First-principles data

PdRhRu12 (space group P2/m) / r2SCAN+SOC (remark: doubtful: it includes the strain energy of another functional's geometry) / ΔH_mix relative to PdRu6 (R-3m) and RhRu6 (R-3m): 8.171 meV/atom